Simulation summary

AgCu7 [Fm-3m, no. 225], boron interstitial defect | DFT-r2SCAN (remark: sensitive to the k-mesh) | B–host binding energy for a single guest atom -1.23 eV
Fe5GeB2 [I4/mcm], interstitial B | DFT-r2SCAN | B–host binding energy for a single guest atom -1.50 eV | volume occupied by a single inserted B atom 5.4 Å³ | Δμ_tot of the cell upon incorporation of a single B atom -1.12 Bohr magnetons
TaRu3 [P-6m2], interstitial B | revTPSS | B–host binding energy for a single guest atom -0.04 eV | volume occupied by a single inserted B atom 8.1 Å³ | Δμ_tot of the cell upon incorporation of a single B atom 0.00 Bohr magnetons
Al4ZnNi2La [Immm, no. 71], boron interstitial defect | DFT-r2SCAN | B–host binding energy for a single guest atom -1.07 eV | volume occupied by a single inserted B atom 10.7 Å³ | Δμ_tot of the cell upon incorporation of a single B atom 0.00 Bohr magnetons
higher manganese silicide Mn4Si7, boron interstitial defect | DFT-r2SCAN | B–host binding energy for a single guest atom -2.68 eV | volume occupied by a single inserted B atom 7.5 Å³ | Δμ_tot of the cell upon incorporation of a single B atom 2.99 Bohr magnetons